First-principles data

At the DFT-r2SCAN level, the (210) surface of WFeB (Pnma) (remark: on (210), O next to Fe and W, H to B and W) shows an adsorption energy ΔE_ads of H2O dissociated into neighboring fragments, calculated with r2SCAN of -1.19 eV.
At the DFT-r2SCAN level, the (001) surface of Fe2Ga3 (I4/mmm) shows a WF of 4.0 eV.
At the DFT-r2SCAN level, Ti2Nb3Mo4 (P-3m1) shows a density ρ of 8.51 g/cm3, an energy relative to competing phases of 22 meV/atom, a cohesive energy per atom of 5.78 eV/atom and an electronic density of states at the Fermi level N(E_F) of 1.05 per eV per atom.
At the the study of adsorption in HSE06 (starting from r2SCAN's structures) level, ZrOsGe(11-21) surface (P-62m) shows an E_ad of H using HSE06 of -1.419 eV.
According to DFT-r2SCAN, Ta4ZnB (P4/mcc) has a density ρ of 14.72 g/cm3, an energy relative to competing phases of 10 meV/atom, a cohesive energy per atom of 6.93 eV/atom and an electronic density of states at the Fermi level N(E_F) of 0.49 per eV per atom.
At the r2SCAN+rVV10 with independent particles and HSE06's gap, where absorption reaches 1 per μm level, LaAlS3 (Pnma) (gap: HSE06, wavelength: 589, thickness: 500) (remark: 1.14 eV above the gap) shows an absorption onset (α = 1 μm⁻¹) of 2.57 eV.
At the a hydrogen-like model (on r2SCAN+rVV10's band mass) level, the Na interstitial in Ag2In2Se3S (C2) (remark: a hydrogen-like estimate) shows a donor level below the CBM of 0.01 eV and a deepest defect transition level, from the nearer of the VBM and CBM of 0.01 eV.
At the DFT-r2SCAN level, Fe5Ga (Cmmm) shows a calculated band gap of 0.0 eV.
At the DFT-HSE06 level, Bi3AsS3 (P2_1/m) shows a calculated band gap of 0.8 eV.
According to DFT-r2SCAN, the (213) surface of Cu2MgO4 (I41/a) (remark: may be polar) has a surface formation energy of 1.6 J m-2.
According to DFT-PBEsol, Hf3Cu4Si2(21-30) surface (P-62m) has a surface formation energy of 2.4 J m-2.
According to DFT-r2SCAN, ScNbRu2(111) surface (Fm-3m) has a surface formation energy of 2.7 J m-2.